At the DFT (PBE) level, Ag$_6$STeBr$_2$ in C2 shows an average Br-site bond length (4 nearest neighbors) of 2.889 Å.